Simulation summary

1. clean α-Al2O3(0001) surface, ordered monolayer of the phosphonic acid C8H19O3P (R-PO(OH)2 → RPO3H* + H*, R = octyl, H* on a surface anion), packing density 5.11 molecules/nm², 1 per supercell: r2SCAN+rVV10 on rev-vdW-DF2 geometries (remark: this kind of calculation missed its lab check; such changes were mostly too negative; protons moved, so the layer isn't quite the equation's product; includes a rearrangement of the surface) coating-induced work function change Δφ from the vacuum level shift under flat-band conditions -0.08 eV